crystal, symmetry, functional, lattice constant a [Å], lattice constant c [Å], density [g/cm³], mean distance to the nearest neighbour [Å]
rhombohedral VHfO4, R-3m, PBEsol, 3.468, 16.65, 8.429, 2.060